According to hybrid DFT (HSE06), chalcopyrite BeSiN2 (+0.75% biaxial strain in the (100) plane) has a calculated lowest direct bandgap of 4.899 eV.
According to DFT (r2SCAN), CaMgTl2Cl6 [R-3] has a calculated lowest direct bandgap of 4.856 eV.
At the rev-vdW-DF2 level, MgCd4S5 [R3m] (-3.6% biaxial strain in the (11-20) plane, other dimensions held) shows a calculated lowest direct bandgap of 1.313 eV.
According to MN12-SX, Tl3VO4 [Imm2] (+1.5% uniaxial strain along [100], other dimensions held) has a calculated lowest direct bandgap of 3.800 eV.